First-principles data

| Crystal | System | Method | Remark | Result |
|---|---|---|---|---|
| Si2H6* dissociation to 2 SiH3* on the Mo(110) surface covered with 2.9 (CH3)3CN per nm² | cell cross-section 1.75 nm^2 | RPBE//rev-vdW-DF2 | an adsorbed state may be short-lived; the path may rise further; only an estimate, as no saddle converged | reverse activation barrier from the separately adsorbed products 3.29 eV |
| reaction H2O* + O* → 2 OH* on Ru(0001) precovered with 11.8 O per nm² | cell cross-section 1.02 nm^2 | RPBE//rev-vdW-DF2 | - | reverse activation barrier from the separately adsorbed products 0.66 eV; difference in gas-referenced transition-state energy between the covered and clean surfaces (covered − clean) 1.36 eV |